Calculated properties

AlVO4 (space group I-4), Si on V's site, in the growth that favours it most | r2SCAN with HSE06 band edges (remark: further charges may be stable) | defect formation energy at mid-gap 1.57 eV
SrTiO3 (space group R-3c), Ti-on-Sr antisite defect | r2SCAN with HSE06 band edges (remark: further charges may be stable; By its imaginary polar vibration the perfect crystal would distort at 0 K, and these numbers are for the undistorted form) | classical barrier ΔEb for non-radiative hole capture in the +1 charge state 1.10 eV